Crystal & System & Method & Remark & Final translational energy E$_{f}$ of scattered Ar [eV] & E$_{out}$/E$_{in}$ for reflected Ar [%] & Polar exit angle θ$_{f}$ of scattered Ar, measured from the normal [°] & Scattering angle of reflected Ar relative to the incident direction [°] \\
\hline
bare Si(100) p(2x2) slab with tilted dimers & one impact of a neutral 25 eV Ar atom, incident along the normal, on a line that passes 1.31 Å from Si 0.7 Å below the top and 0.90 Å from Si 1.4 Å below the top, slab at 0 K & r2SCAN molecular dynamics & not checked against measurements; one trajectory, not a mean & 1.30 & 5.2 & 16 & 164 \\